Computed values

At the ωB97M-V/SMD//B3LYP-D4 level, the third transition state in the aqueous cleavage of the Sn-O bond of Sn(OH)3-OZn(OH)(H2O)2 (a cluster model of an oxide of In, Ga, Zn or Sn, such as IGZO or ITO) by HF2⁻ (3 further explicit waters, etchant at 1 mol/L, a path on which the metal first binds the new group; at this point: Sn-O breaks) shows a Sn-O Wiberg bond order (bond to the leaving group) of 0.04, an intrinsic atomic orbital charge on the central Sn of 1.99 e and an intrinsic atomic orbital charge on the leaving O of -0.83 e. At the ωB97M-V/SMD//B3LYP-D4 level, the second transition state in the aqueous cleavage of the Sn-O bond of Sn(CH3)(OH)2-OSn(OH)2CH3 (a cluster model of a tin-oxo resist) by oxalic acid (3 further explicit waters, etchant at 1 mol/L, a path on which the metal first binds the new group; at this point: Sn-O forms) shows a Sn-O Wiberg bond order (bond to the leaving group) of 0.73, an intrinsic atomic orbital charge on the central Sn of 1.84 e, an intrinsic atomic orbital charge on the leaving O of -1.02 e and a Sn-O Wiberg bond order (forming bond) of 0.04. At the ωB97M-V/SMD//B3LYP-D4 level, transition state 2 of the Sn(OH)3-OSn(OH)3 + HF2⁻ reaction in aqueous solution (Sn–O scission, cluster model of SnO2) (no further explicit waters, etchant at 1 mol/L, a path on which the metal first binds the new group; at this point: Sn-O breaks and H transfer) shows a Sn-O Wiberg bond order (bond to the leaving group) of 0.05, an intrinsic atomic orbital charge on the central Sn of 2.05 e and an intrinsic atomic orbital charge on the leaving O of -0.91 e. According to ωB97M-V/SMD//B3LYP-D4, the SnO2 model cluster Sn(OH)3-OSn(OH)3 at the second transition state of its tin–oxygen bond scission by HF in aqueous medium (3 further explicit waters, etchant at 1 mol/L, a path on which the metal first binds the new group; at this point: Sn-O breaks) has a Sn-O Wiberg bond order (bond to the leaving group) of 0.05, an intrinsic atomic orbital charge on the central Sn of 2.02 e and an intrinsic atomic orbital charge on the leaving O of -0.90 e. According to ωB97M-V/SMD//B3LYP-D4, the intermediate in the aqueous cleavage of the Sn-O bond of Sn(OH)3-OIn(OH)2(H2O) (a cluster model of an oxide of In, Ga, Zn or Sn, such as IGZO or ITO) by HCl (3 further explicit waters, etchant at 1 mol/L, its parts already together, a path on which the metal first binds the new group; at this point: with the bond whole and a new group other than water on the metal) has a Sn-O Wiberg bond order (bond to the leaving group) of 0.42, an intrinsic atomic orbital charge on the central Sn of 1.84 e, an intrinsic atomic orbital charge on the leaving O of -0.87 e and a Sn-Cl Wiberg bond order (new bond) of 0.62. According to ωB97M-V/SMD//B3LYP-D4, the intermediate in the aqueous cleavage of the Sn-O bond of Sn(OH)3-OIn(OH)2(H2O) (a cluster model of an oxide of In, Ga, Zn or Sn, such as IGZO or ITO) by HF (3 further explicit waters, etchant at 1 mol/L, a path on which the metal first binds the new group; at this point: with the bond whole and a new group other than water on the metal) has a Sn-O Wiberg bond order (bond to the leaving group) of 0.42, an intrinsic atomic orbital charge on the central Sn of 1.99 e, an intrinsic atomic orbital charge on the leaving O of -0.88 e and a Sn-F Wiberg bond order (new bond) of 0.45.